Computed values

Calculations on a substrate-free Hf₀.₅Zr₀.₅O₂ film with a thickness of 8 cation layers, cut parallel to the (011) plane of the polar Pca21 crystal (polarization along c, alternating Hf and Zr planes, 1 O replaced by NH per 37 Å² cell on each surface) with PBEsol on r²SCAN+rVV10 geometries (remark: not checked against measurements; includes the effect of the field from its faces' net charge; the bare film is only metastable; it may have no barrier to the lower form; only metastable) yield a surface functionalization energy per O replaced by NH (from the bare film, reactant NH₃, byproduct H₂O, negative if downhill) of 0.969 eV.